Simulation summary

We ran HSE06 on the (110) surface of Ba2Al [C2/m] (8.8 Å film) (remark: doubtful: a label or description may not fit the structure that was computed) and found that its work function is 2.3 eV.